First-principles data

Q: What does LAK on r2SCAN geometries give for InP (F-43m) with Ca replacing 1.56% of the In atoms (3.1×10²⁰ cm⁻³) (ordered neutral dopants, r2SCAN+rVV10 lattice parameters of the pristine host, spin-orbit coupling neglected) (remark: not checked against measurements)?
A: The hole Fermi energy Ev − EF of the undoped host at equal hole density in the rigid-band approximation is 0.106 eV and the rigid-band density of states at the Fermi level of the undoped host at the same hole concentration is 4.4e+21 per eV per cm³.

Q: What does HSE06 on r2SCAN geometries give for InSb (F-43m) with Si replacing 3.12% of the Sb atoms (4.5×10²⁰ cm⁻³) (ordered neutral dopants, r2SCAN+rVV10 lattice parameters of the pristine host, spin-orbit coupling neglected) (remark: not checked against measurements)?
A: The Fermi level position below the valence band maximum is 0.203 eV and the height of the conduction-band minimum (CBM) above the Fermi energy is 0.503 eV.

Task: estimate the LAK on r2SCAN geometries result for InSb (F-43m) with Si replacing 1.56% of the Sb atoms (2.3×10²⁰ cm⁻³) (ordered neutral dopants, r2SCAN+rVV10 lattice parameters of the pristine host, spin-orbit coupling neglected) (remark: not checked against measurements).
Answer: hole Fermi energy Ev − EF of the undoped host at equal hole density in the rigid-band approximation 0.126 eV and rigid-band density of states at the Fermi level of the undoped host at the same hole concentration 2.8e+21 per eV per cm³

Task: estimate the TASK on r2SCAN geometries result for InAs (F-43m) with Hg replacing 1.56% of the In atoms (2.8×10²⁰ cm⁻³) (ordered neutral dopants, r2SCAN+rVV10 lattice parameters of the pristine host, spin-orbit coupling neglected) (remark: not checked against measurements).
Answer: hole Fermi energy Ev − EF of the undoped host at equal hole density in the rigid-band approximation 0.119 eV and rigid-band density of states at the Fermi level of the undoped host at the same hole concentration 3.6e+21 per eV per cm³

Q: What does LAK on r2SCAN geometries give for F-43m SiGe with [Mg_Ge] = 1.5×10²¹ cm⁻³ (6.25% of Ge sites) (periodically doped ordered alloy, neutral impurities, r2SCAN cell parameters from before doping, excluding SOC) (remark: not checked against measurements)?
A: The Fermi energy measured down from the top of the valence band in the dopant-free host with as many holes and a uniform neutralizing background is 0.655 eV.

Q: What does HSE06 on r2SCAN geometries give for Zn-doped GaAlAs2 (P-4m2, 6.25% of Ga sites substituted, 6.8×10²⁰ cm⁻³) (periodically doped ordered alloy, neutral impurities, r2SCAN cell parameters from before doping, excluding SOC) (remark: not checked against measurements)?
A: The Fermi level position below the valence band maximum is 0.195 eV and the height of the conduction-band minimum (CBM) above the Fermi energy is 1.992 eV.

Q: What does LAK on r2SCAN+rVV10 geometries give for 2H-MoSe2 (P63/mmc) with Sb on 2.08% of the Se sites (6.7×10²⁰ cm⁻³) (bulk layered crystal, periodic array of neutral dopants, at the undoped r2SCAN+rVV10 lattice, no spin-orbit coupling) (remark: not checked against measurements; the sampled k-points may miss some valleys)?
A: The Fermi level position below the valence band maximum is 0.237 eV and the height of the conduction-band minimum (CBM) above the Fermi energy is 1.243 eV.

Task: estimate the r2SCAN result for AlSb (F-43m) with Si replacing 3.12% of the Sb atoms (5.4×10²⁰ cm⁻³) (ordered neutral dopants, r2SCAN+rVV10 lattice parameters of the pristine host, spin-orbit coupling neglected) (remark: not checked against measurements).
Answer: hole Fermi energy Ev − EF of the undoped host at equal hole density in the rigid-band approximation 0.174 eV and rigid-band density of states at the Fermi level of the undoped host at the same hole concentration 4.7e+21 per eV per cm³

Task: estimate the LAK on r2SCAN geometries result for CdTe (F-43m) with P replacing 1.56% of the Te atoms (2.3×10²⁰ cm⁻³) (ordered neutral dopants, r2SCAN+rVV10 lattice parameters of the pristine host, spin-orbit coupling neglected) (remark: not checked against measurements).
Answer: Fermi energy measured down from the top of the valence band in the dopant-free host with as many holes and a uniform neutralizing background 0.080 eV

Q: What does r2SCAN give for GaSb (F-43m) with Cd on 6.25% of the Ga sites (1.1×10²¹ cm⁻³) (periodic array of neutral dopants, at the undoped r2SCAN+rVV10 lattice, no spin-orbit coupling) (remark: not checked against measurements)?
A: The Fermi level position below the valence band maximum is 0.361 eV and the height of the conduction-band minimum (CBM) above the Fermi energy is 0.844 eV.

Q: What does HSE06 on r2SCAN geometries give for heavily magnesium-doped GaAlAs2 (P-4m2) with 12.5% aluminum-site substitution (1.4×10²¹ cm⁻³) (periodically doped ordered alloy, neutral impurities, r2SCAN cell parameters from before doping, excluding SOC) (remark: not checked against measurements)?
A: The hole Fermi energy Ev − EF of the undoped host at equal hole density in the rigid-band approximation is 0.292 eV and the rigid-band density of states at the Fermi level of the undoped host at the same hole concentration is 7.4e+21 per eV per cm³.

Task: estimate the HSE06 on r2SCAN geometries result for AlSb (F-43m) with C replacing 3.12% of the Sb atoms (5.4×10²⁰ cm⁻³) (ordered neutral dopants, r2SCAN+rVV10 lattice parameters of the pristine host, spin-orbit coupling neglected) (remark: not checked against measurements).
Answer: Fermi energy measured down from the top of the valence band in the dopant-free host with as many holes and a uniform neutralizing background 0.180 eV

Q: What does LAK on r2SCAN+rVV10 geometries give for 2H-stacked WS2 (P63/mmc) in which vanadium substitutes for 3.12% of the tungsten atoms (impurity density 5.7×10²⁰ cm⁻³) (ordered uncharged dopants in a bulk layered crystal, r2SCAN+rVV10-optimized lattice of the undoped material, spin-orbit effects ignored) (remark: not checked against measurements)?
A: The Fermi energy measured down from the top of the valence band in the dopant-free host with as many holes and a uniform neutralizing background is 0.368 eV.

Q: What does TASK on r2SCAN geometries give for GaAlAs2 (P-4m2) with Mg on 6.25% of the Ga sites (6.8×10²⁰ cm⁻³) (ordered alloy, periodic array of neutral dopants, at the undoped r2SCAN lattice, no spin-orbit coupling) (remark: not checked against measurements)?
A: The Fermi energy measured down from the top of the valence band in the dopant-free host with as many holes and a uniform neutralizing background is 0.192 eV.

Q: What does LAK on r2SCAN geometries give for InSb (F-43m) with C on 3.12% of the Sb sites (4.5×10²⁰ cm⁻³) (periodic array of neutral dopants, at the undoped r2SCAN+rVV10 lattice, no spin-orbit coupling) (remark: not checked against measurements)?
A: The Fermi energy measured down from the top of the valence band in the dopant-free host with as many holes and a uniform neutralizing background is 0.198 eV.

Task: estimate the r2SCAN result for AlP (F-43m) with C replacing 1.56% of the P atoms (3.8×10²⁰ cm⁻³) (neutral dopants in a periodic supercell, undoped r2SCAN lattice parameters, without SOC) (remark: not checked against measurements).
Answer: hole Fermi energy Ev − EF of the undoped host at equal hole density in the rigid-band approximation 0.080 eV and rigid-band density of states at the Fermi level of the undoped host at the same hole concentration 6.9e+21 per eV per cm³

Q: What does HSE06 on r2SCAN geometries give for F-43m ZnTe with [As_Te] = 1.1×10²¹ cm⁻³ (6.25% of Te sites) (ordered neutral dopants, r2SCAN+rVV10 lattice parameters of the pristine host, spin-orbit coupling neglected) (remark: not checked against measurements)?
A: The Fermi level position below the valence band maximum is 0.240 eV and the height of the conduction-band minimum (CBM) above the Fermi energy is 2.395 eV.

Q: What does TASK on r2SCAN geometries give for F-43m BP with [Mg_B] = 2.7×10²¹ cm⁻³ (6.25% of B sites) (neutral dopants in a periodic supercell, undoped r2SCAN lattice parameters, without SOC) (remark: not checked against measurements)?
A: The hole Fermi energy Ev − EF of the undoped host at equal hole density in the rigid-band approximation is 0.623 eV and the rigid-band density of states at the Fermi level of the undoped host at the same hole concentration is 7e+21 per eV per cm³.

Q: What does LAK on r2SCAN geometries give for InSb (F-43m) with Ge on 1.56% of the Sb sites (2.3×10²⁰ cm⁻³) (periodic array of neutral dopants, at the undoped r2SCAN+rVV10 lattice, no spin-orbit coupling) (remark: not checked against measurements)?
A: The hole Fermi energy Ev − EF of the undoped host at equal hole density in the rigid-band approximation is 0.126 eV and the rigid-band density of states at the Fermi level of the undoped host at the same hole concentration is 2.8e+21 per eV per cm³.

Q: What does LAK on r2SCAN geometries give for ZnSe (F-43m) with N replacing 3.12% of the Se atoms (6.9×10²⁰ cm⁻³) (neutral dopants in a periodic supercell, undoped r2SCAN lattice parameters, without SOC) (remark: not checked against measurements)?
A: The Fermi level position below the valence band maximum is 0.129 eV and the height of the conduction-band minimum (CBM) above the Fermi energy is 2.279 eV.

Q: What does LAK on r2SCAN geometries give for F-43m BP with [Be_B] = 2.7×10²¹ cm⁻³ (6.25% of B sites) (neutral dopants in a periodic supercell, undoped r2SCAN lattice parameters, without SOC) (remark: not checked against measurements)?
A: The Fermi energy measured down from the top of the valence band in the dopant-free host with as many holes and a uniform neutralizing background is 0.554 eV.

Q: What does LAK on r2SCAN geometries give for the Fd-3m germanium host with beryllium impurities at 3.12% occupancy of the Ge site (1.4×10²¹ cm⁻³) (periodically doped with neutral impurities, r2SCAN cell parameters from before doping, excluding SOC, CB edge read at the L point) (remark: not checked against measurements)?
A: The Fermi level position below the valence band maximum is 0.725 eV and the height of the conduction-band minimum (CBM) above the Fermi energy is 1.406 eV.

Task: estimate the LAK on r2SCAN geometries result for GaAlAs2 (P-4m2) with Be on 6.25% of the Ga sites (6.8×10²⁰ cm⁻³) (ordered alloy, periodic array of neutral dopants, at the undoped r2SCAN lattice, no spin-orbit coupling) (remark: not checked against measurements).
Answer: Fermi level position below the valence band maximum 0.179 eV and height of the conduction-band minimum (CBM) above the Fermi energy 1.999 eV

Q: What does HSE06 on r2SCAN geometries give for InSb (F-43m) with Ca replacing 3.12% of the In atoms (4.5×10²⁰ cm⁻³) (ordered neutral dopants, r2SCAN+rVV10 lattice parameters of the pristine host, spin-orbit coupling neglected) (remark: not checked against measurements)?
A: The Fermi level position below the valence band maximum is 0.183 eV and the height of the conduction-band minimum (CBM) above the Fermi energy is 0.569 eV.

Task: estimate the r2SCAN on r2SCAN+rVV10 geometries result for 2H-WSe2 (P63/mmc) with Sb on 2.08% of the Se sites (6.7×10²⁰ cm⁻³) (bulk layered crystal, periodic array of neutral dopants, at the undoped r2SCAN+rVV10 lattice, no spin-orbit coupling) (remark: not checked against measurements; the sampled k-points may miss some valleys).
Answer: Fermi energy measured down from the top of the valence band in the dopant-free host with as many holes and a uniform neutralizing background 0.293 eV

Task: estimate the LAK on r2SCAN+rVV10 geometries result for Zr-substituted 2H-MoS2 (P63/mmc, 12.5% of the Mo sublattice, 2.3×10²¹ dopants/cm³) (ordered uncharged dopants in a bulk layered crystal, r2SCAN+rVV10-optimized lattice of the undoped material, spin-orbit effects ignored) (remark: not checked against measurements).
Answer: hole Fermi energy Ev − EF of the undoped host at equal hole density in the rigid-band approximation 0.895 eV and rigid-band density of states at the Fermi level of the undoped host at the same hole concentration 1.8e+22 per eV per cm³

Task: estimate the TASK on r2SCAN+rVV10 geometries result for γ-InSe (R3m) with Cd on 6.25% of the In sites (1.1×10²¹ cm⁻³) (bulk layered crystal, periodic array of neutral dopants, site beside 3 Se and 1 In (in its layer's lower half, along z), at the undoped r2SCAN+rVV10 lattice, site symmetry 3m, no spin-orbit coupling) (remark: not checked against measurements; another form is close in energy, and other methods may prefer it).
Answer: Fermi energy measured down from the top of the valence band in the dopant-free host with as many holes and a uniform neutralizing background 0.481 eV

Q: What does TASK on r2SCAN geometries give for GaP (F-43m) with C on 3.12% of the P sites (7.7×10²⁰ cm⁻³) (periodic array of neutral dopants, at the undoped r2SCAN lattice, no spin-orbit coupling) (remark: not checked against measurements)?
A: The hole Fermi energy Ev − EF of the undoped host at equal hole density in the rigid-band approximation is 0.229 eV and the rigid-band density of states at the Fermi level of the undoped host at the same hole concentration is 5.2e+21 per eV per cm³.

Q: What does HSE06 on r2SCAN geometries give for F-43m SiGe with [Be_Si] = 1.5×10²¹ cm⁻³ (6.25% of Si sites) (periodically doped ordered alloy, neutral impurities, r2SCAN cell parameters from before doping, excluding SOC) (remark: not checked against measurements; the Fermi level is uncertain)?
A: The Fermi level position below the valence band maximum is 0.723 eV and the height of the conduction-band minimum (CBM) above the Fermi energy is 1.641 eV.

Task: estimate the TASK on r2SCAN geometries result for InSb (F-43m) with Mg replacing 6.25% of the In atoms (9.0×10²⁰ cm⁻³) (ordered neutral dopants, r2SCAN+rVV10 lattice parameters of the pristine host, spin-orbit coupling neglected) (remark: not checked against measurements).
Answer: Fermi energy measured down from the top of the valence band in the dopant-free host with as many holes and a uniform neutralizing background 0.322 eV